Simulation summary

amorphous HfO2 with 6.7 OH/nm², reaction O-H* + HfCpCl3 → O-Hf(C5H5)Cl2* + HCl (HfCpCl3 = trichloro(cyclopentadienyl)hafnium) at a full inhibitor layer of bis(dimethylamino)dimethylsilane (bound by SiMe2(NMe2)2 + H* → SiC4H12N* + C2H7N; 1.7 per nm²), surface cell area 1.19 nm² by optB88-vdW//r²SCAN+rVV10 (remark: not checked against measurements; from a constrained structure, not a true saddle; one patch of a glass that a learned potential made; the top may be a constrained point on the way into the layer) -> transition-state energy (relative to the separated reactants) -0.38 eV, shift of the transition-state energy by the inhibitor (inhibited less uninhibited surface, each at its best site) 0.82 eV
methylated amorphous SiO2 (a model of SiOCH), with 2.8 Si-CH3 and 1.4 OH per nm², reaction O-[C3H9Si]* + Co(iPr-amd)2 → O-Co(iPr-amd)* + [C3H9Si]iPr-amd (Co(iPr-amd)2 = bis(N,N'-diisopropylacetamidinato)cobalt) at a full inhibitor layer of (dimethylamino)trimethylsilane (bound by SiMe3(NMe2) + H* → SiC3H9* + C2H7N; 0.7 per nm²), 1.45 nm² cell by rev-vdW-DF2//r²SCAN+rVV10 (remark: not checked against measurements; one patch of a glass that a learned potential made; the slab may have a lower form) -> transition-state energy (relative to the separated reactants) 1.67 eV, activation barrier (from the adsorbed state) 2.41 eV, reaction energy (from the separated reactants to the adsorbed products) 0.69 eV, reaction energy (from the separated reactants to the separated products) 1.15 eV
bare W(110), reaction [C2H3O2]* + WF6 → F* + [C2H3O2]WF5* at a full inhibitor layer of acetic acid (bound by AcOH → C2H3O2* + ½ H2; 7.4 per nm²), less one molecule per cell,, 1.48 nm² cell by rev-vdW-DF2//r²SCAN+rVV10 (remark: not checked against measurements; a higher saddle may lie on the way; an unconfirmed saddle; the adsorbed precursor is ionized, so this holds only at about one per cell) -> activation barrier (from the adsorbed state) 3.05 eV
bare TiN(100) surface, reaction Ru(tmm)(CO)3 → Ru(tmm)(CO)2* + CO* (Ru(tmm)(CO)3 = tricarbonyl(trimethylenemethane)ruthenium) at a full inhibitor layer of 1,3-dimethylimidazol-2-ylidene (bound by IMe → C5H7N2* + ½ H2; 3.4 per nm²), surface cell area 1.78 nm², p = 10 Pa by transition-state theory on rev-vdW-DF2//r²SCAN+rVV10 (remark: not checked against measurements; an unconfirmed saddle; its electronic state is in doubt; with estimated vibrations) -> Arrhenius activation energy of the reaction from the adsorbed state (250 °C) 1.19 eV, log10 of the rate constant of the reaction from the adsorbed state in s⁻¹ (250 °C) -0.2, log10 of the forward rate per site in s⁻¹, ignoring the reverse reaction (250 °C) -8.9
clean (111) surface of copper, reaction Hf(NMe2)4 → Hf(NMe2)3* + NMe2* (Hf(NMe2)4 = tetrakis(dimethylamido)hafnium) at a full inhibitor layer of butanoic acid (bound by nPrCOOH → C4H7O2* + ½ H2; 6.1 per nm²), less one molecule per cell,, surface cell area 1.48 nm² by optB88-vdW//r²SCAN+rVV10 (remark: not checked against measurements; a higher saddle may lie on the way; a surface atom is drawn up, over an unknown barrier; an unconfirmed saddle; the inhibitors move aside, over an unknown barrier) -> transition-state energy (relative to the separated reactants) 2.00 eV, activation barrier (from the adsorbed state) 2.81 eV
clean (10-10) surface of ruthenium, bis(ethylcyclopentadienyl)ruthenium adsorbed on a full inhibitor layer of aniline (bound by aniline → C6H6N* + ½ H2; 3.3 per nm²), surface cell area 0.92 nm², p = 10 Pa by transition-state theory on r²SCAN+rVV10 (remark: not checked against measurements; crowded by its periodic images; r2SCAN+rVV10's magnetism here may be an artefact; with estimated vibrations) -> log10 of the equilibrium fractional coverage by the intact molecule, ignoring reactions (250 °C) -5.1